Compound & Theory & Remark & Bond dissociation energy at 0 K [eV] \\
\hline
the gas-phase dissociation SnH(NMe2)2 → Sn(NMe2)2 + H & B2GP-PLYP-D3(BJ)//ωB97X-D3(BJ) & not checked against measurements & 1.02 \\